First-principles data

Task: estimate the r²SCAN+rVV10 result for the reaction Mo(CO)6 → Mo(CO)5* + CO on methylated a-SiO2 slab modeling SiOCH, bearing 2.8 Si-CH3 groups and 1.4 OH groups per nm² (1.45 nm² cell) (remark: one patch of a glass that a learned potential made; the slab may have a lower form).
Answer: q_Bader of the reacting O atom at the transition state -1.68 e, q_Bader of the reacting Mo atom at the transition state 1.43 e and q_Bader of the reacting C atom at the transition state 1.18 e